DFT results

According to rVV10, PoTeSe4 (space group P2/m) (remark: without LO-TO splitting) has a top zone-centre optical mode of 195 cm⁻¹.